DFT results

## HfTiN2 (C2/m)
DFT (PBEsol) results
enthalpy of formation: -1.93 eV/atom

## In2AlAsSb2 (P3m1)
PET-OMat-S (machine-learned potential) results
enthalpy of formation: -0.17 eV/atom

## hexagonal YMn6Sn4Ge2 (P6/mmm, #191)
PET-OMat-S (machine-learned potential) results
enthalpy of formation: -0.26 eV/atom

## trigonal LaIn2N3 (P-3m1, #164)
DFT (PBEsol) results
enthalpy of formation: -0.32 eV/atom

## cubic HgFeAl4Se8 (F-43m, #216)
DFT (LDA) results
remark: doubtful: it includes the strain energy of another functional's geometry
enthalpy of formation: -0.61 eV/atom

## orthorhombic Ni3Au3Sn2 (Amm2, #38)
WC results
remark: doubtful: it includes the strain energy of another functional's geometry
enthalpy of formation: -0.01 eV/atom

## trigonal Si4C3Ge (P3m1, #156)
DFT (PBE) results
remark: doubtful: it includes the strain energy of another functional's geometry
enthalpy of formation: 0.05 eV/atom

## orthorhombic NaCdAsO4 (Pnma, #62)
DFT (LDA) results
remark: doubtful: it includes the strain energy of another functional's geometry
enthalpy of formation: -1.71 eV/atom

## BaSrHfTiO6 (Pmmm)
DFT (PBEsol) results
enthalpy of formation: -3.35 eV/atom

## cubic LiAgGa2 (Fm-3m, #225)
DFT (r2SCAN) results
enthalpy of formation: -0.13 eV/atom

## Sn2Pb2S3Te, 2D sheet
PET-MAD-S 1.6 (machine-learned potential) results
remark: doubtful: it includes the strain energy of another functional's geometry
enthalpy of formation: -0.48 eV/atom

## GaInAsSb (P3m1)
DFT (PBE) results
enthalpy of formation: -0.18 eV/atom